Formula & Space group & Case & Theory & ε_s \\
\hline
ZnMgO₂ & P4/mmm & ε_[110] = -2.4%, uniaxial & GGA-PBE & 18.3 \\